Within HSE06 hybrid DFT, trigonal GaIn$_{3}$N$_{4}$ (P3m1, no. 156) is found to have a calculated bandgap of 0.87 eV. orthorhombic SnCP$_{2}$H$_{5}$I$_{3}$ (Amm2, no. 38) was studied in HSE06@PBE, where its calculated direct gap E$_{g}$,dir equals 1.933 eV. Within Stillinger-Weber (force field), tetragonal CdZn$_{4}$S$_{5}$ (I$\bar{4}$m2, no. 119) is found to have a Voigt–Reuss–Hill shear modulus of 26.16 GPa, a VRH-averaged elastic modulus E of 70.31 GPa, a C11 of 120.8 GPa, a C12 of 49.04 GPa, a C13 of 58.08 GPa and a C33 of 104.1 GPa. Within DFT (PBEsol), Sr2AlNbO6 (P4/mmm) is found to have a mean atomic volume of 11.9 A^3/atom. Within DFT (PBE), GeSe2 (Fdd2) (+2.25% biaxial strain in the (001) plane) is found to have a length of lattice vector a of 12.02 Å, a cell length b of 24.69 Å, a c of 8.227 Å, a ρ$_{calc}$ of 3.763 g/cm³, a nearest-neighbor distance averaged over all atoms of 2.400 Å and a d$_{min}$(Ge–first shell) of 2.397 Å. Experimentally, unstrained GeSe2 (amorphous) has a density of 4.22 g/cm³. monoclinic CoNiGeSi (Pm, no. 6) (+2% uniaxial strain parallel to [001]) was studied in rSCAN, where its electronic density of states near the Fermi level (within about 0.2 eV) equals 0.341 states/eV per atom. Within HSE06@PBE, trigonal CdZnTe$_{2}$ (P3m1, no. 156) (-2% uniaxial strain parallel to [11$\bar{2}$0]) is found to have a calculated direct gap E$_{g}$,dir of 1.290 eV. Within DFT (PBEsol), TaZrN2 (P-6) is found to have a mean atomic volume of 11.9 A^3/atom.